[HSE06] an N vacancy near the interface of SiO2 on Si3N4 (model 2), 0.4 Å into the amorphous SiO2 from interface 2, at a site bonded to 3 Si (remark: one site in one model; a metastable level; includes a wider rearrangement of the stack; the defect moves or rebonds away from this site; this method missed its lab check; includes rebonding): charge transition level above the a-Si3N4 VBM for 0 → +1, at the fixed geometry of the initial charge state = -0.04 eV, ionic relaxation energy in charge state +1 after a vertical transition from charge state 0 = 2.94 eV, total mass-weighted displacement, +1/0 = 11.5 amu^½ Å